Computed values

Formula  Case  Functional  Remark  Result
acac* + CH3OH* → Hacac* + CH3O* on Ir(211)  Hacac: acetylacetone (enol), acac: acetylacetonate  harmonic transition-state theory on optB88-vdW//rev-vdW-DF2  the same calculation in rev-vdW-DF2 missed its lab check on barriers  log₁₀(k1/s⁻¹), forward step, per site with θ = 1 for each adsorbed reactant, T = 200 °C 7.2; log₁₀(k1/s⁻¹), forward step, per site with θ = 1 for each adsorbed reactant, T = 300 °C 8.1; log₁₀(k1/s⁻¹), forward step, per site with θ = 1 for each adsorbed reactant, T = 400 °C 8.7; log10 of the reverse rate coefficient in s⁻¹ per surface site at 300 °C, for unit coverages of the reacting species 7.7
dissociation of adsorbed cyclo[CH2CH2CH2CH2CHCH] into cyclo[CH2CH2CH2CHCHCH]* and H* on Ru(10-15)  -  harmonic transition-state theory on r²SCAN+rVV10//rev-vdW-DF2  the same calculation in rev-vdW-DF2 missed its lab check on barriers  decadic logarithm of the forward rate coefficient in s⁻¹ at 200 °C 13.0; decadic logarithm of the forward rate coefficient in s⁻¹ at 300 °C 13.1; decadic logarithm of the forward rate coefficient in s⁻¹ at 400 °C 13.1; log10 of the reverse rate coefficient in s⁻¹ per surface site at 300 °C, for unit coverages of the reacting species 6.2; log10 of the reactive sticking coefficient at 300 °C 0.0
dissociation of adsorbed C2H4 into 2 adsorbed CH2 on the Si-terminated NiSi2(111) surface  -  harmonic transition-state theory on RPBE//rev-vdW-DF2  the barrier may be too low, as DFT didn't follow the whole path  decadic logarithm of the forward rate coefficient in s⁻¹ at 200 °C -5.4; decadic logarithm of the forward rate coefficient in s⁻¹ at 300 °C -2.2; decadic logarithm of the forward rate coefficient in s⁻¹ at 400 °C 0.1; log10 of the reverse rate coefficient in s⁻¹ per surface site at 300 °C, for unit coverages of the reacting species 6.3; log10 of the reactive sticking coefficient at 300 °C -14.6
the reaction Al(CH3CH(CH2)CH3)3Cl* + RuCl(CO)3* → Al(CH3CH(CH2)CH3)2Cl* + Ru(CH3CH(CH2)CH3)Cl(CO)3* on Al-terminated RuAl(100)  -  harmonic transition-state theory on optB88-vdW//rev-vdW-DF2  the same calculation in rev-vdW-DF2 missed its lab check on barriers; a much lower path may exist  log₁₀(k1/s⁻¹), forward step, per site with θ = 1 for each adsorbed reactant, T = 200 °C -7.3; log₁₀(k1/s⁻¹), forward step, per site with θ = 1 for each adsorbed reactant, T = 300 °C -3.8; log₁₀(k1/s⁻¹), forward step, per site with θ = 1 for each adsorbed reactant, T = 400 °C -1.3; log10 of the reverse rate coefficient in s⁻¹ per surface site at 300 °C, for unit coverages of the reacting species -0.7
CNC(CH2)NC* → CH2CNC* + CN* on Co(0001)  -  harmonic transition-state theory on RPBE//rev-vdW-DF2  -  decadic logarithm of the forward rate coefficient in s⁻¹ at 200 °C -5.8; decadic logarithm of the forward rate coefficient in s⁻¹ at 300 °C -2.6; decadic logarithm of the forward rate coefficient in s⁻¹ at 400 °C -0.4; log10 of the reverse rate coefficient in s⁻¹ per surface site at 300 °C, for unit coverages of the reacting species 4.4
the reaction SiClF3* → SiF3* + Cl* on Mo/Si-terminated tetragonal MoSi2(110)  -  harmonic transition-state theory on optB88-vdW//rev-vdW-DF2  the same calculation in rev-vdW-DF2 missed its lab check on barriers  decadic logarithm of the forward rate coefficient in s⁻¹ at 200 °C 8.5; decadic logarithm of the forward rate coefficient in s⁻¹ at 300 °C 9.2; decadic logarithm of the forward rate coefficient in s⁻¹ at 400 °C 9.6; log10 of the reverse rate coefficient in s⁻¹ per surface site at 300 °C, for unit coverages of the reacting species -2.1; log10 of the reactive sticking coefficient at 300 °C -2.5
dissociation of adsorbed Al(C2H5)I into adsorbed AlI and C2H5 on the Al-terminated Al3Ta(110) surface  -  harmonic transition-state theory on r²SCAN+rVV10//rev-vdW-DF2  the same calculation in rev-vdW-DF2 missed its lab check on barriers; the saddle has no imaginary mode on a rigid slab  decadic logarithm of the forward rate coefficient in s⁻¹ at 200 °C 2.7; decadic logarithm of the forward rate coefficient in s⁻¹ at 300 °C 4.3; decadic logarithm of the forward rate coefficient in s⁻¹ at 400 °C 5.5
step in which adsorbed TiI4 and adsorbed AlH3 react to give adsorbed AlH3I and adsorbed TiI3 on Al-terminated Al3Ti(110)  -  harmonic transition-state theory on RPBE//rev-vdW-DF2  no saddle was found on the path  log₁₀(k1/s⁻¹), forward step, per site with θ = 1 for each adsorbed reactant, T = 200 °C 6.1; log₁₀(k1/s⁻¹), forward step, per site with θ = 1 for each adsorbed reactant, T = 300 °C 7.5; log₁₀(k1/s⁻¹), forward step, per site with θ = 1 for each adsorbed reactant, T = 400 °C 8.5; log10 of the reverse rate coefficient in s⁻¹ per surface site at 300 °C, for unit coverages of the reacting species 5.7
breakdown of RhCl(PF3) already adsorbed on Al/Rh-terminated RhAl(110) into RhCl* and PF3*  -  harmonic transition-state theory on optB88-vdW//rev-vdW-DF2  the same calculation in rev-vdW-DF2 missed its lab check on barriers  decadic logarithm of the forward rate coefficient in s⁻¹ at 200 °C 4.1; decadic logarithm of the forward rate coefficient in s⁻¹ at 300 °C 5.6; decadic logarithm of the forward rate coefficient in s⁻¹ at 400 °C 6.6; log10 of the reverse rate coefficient in s⁻¹ per surface site at 300 °C, for unit coverages of the reacting species 8.2
reaction Al(C2H5)3* → Al(C2H5)2* + C2H5* on Al-terminated θ-CuAl2(001) precovered with 2.2 dmap per nm²  1.83 nm² cell, dmap: 1-dimethylamino-2-propoxide  harmonic transition-state theory on rev-vdW-DF2  this method missed its lab check on clean surfaces' barriers; the surface itself rearranges; it may split as it lands; the layer rearranges into a higher form than its reference, and a lower one may exist; may be too fast, as any rise to the separated fragments isn't counted  decadic logarithm of the forward rate coefficient in s⁻¹ at 200 °C 1.2; decadic logarithm of the forward rate coefficient in s⁻¹ at 300 °C 3.0; decadic logarithm of the forward rate coefficient in s⁻¹ at 400 °C 4.3
reaction Ni(tmeda)Cl2* → Ni(CH3N(CH2)CH2CH2N(CH3)CH3)Cl2* + H* on Al/Ni-terminated NiAl(110) precovered with 6.1 Cl per nm²  1.64 nm² cell, tmeda: tetramethylethylenediamine  harmonic transition-state theory on r²SCAN+rVV10//rev-vdW-DF2  the same calculation in rev-vdW-DF2 missed its lab check on clean surfaces' barriers; the search may have missed a lower arrangement of the layer; the barrier may be too low, as DFT didn't follow the whole path; may be too fast, as any rise to the separated fragments isn't counted; may be bound too weakly, as this method favours another spin  decadic logarithm of the forward rate coefficient in s⁻¹ at 200 °C 2.1; decadic logarithm of the forward rate coefficient in s⁻¹ at 300 °C 4.2; decadic logarithm of the forward rate coefficient in s⁻¹ at 400 °C 5.6
NH2* -> NH* + H* on PtSi(011) with Si termination, in the b < a < c setting  -  harmonic transition-state theory on optB88-vdW//rev-vdW-DF2  the same calculation in rev-vdW-DF2 missed its lab check on barriers  decadic logarithm of the forward rate coefficient in s⁻¹ at 200 °C -6.0; decadic logarithm of the forward rate coefficient in s⁻¹ at 300 °C -2.7; decadic logarithm of the forward rate coefficient in s⁻¹ at 400 °C -0.5